formula; space group; method; calculated energy band gap [eV]
Ag2CdBr2Cl2; Pmn21; DFT-HSE06; 2.87
Ti₂GeSi; #11; DFT-HSE06; 0.00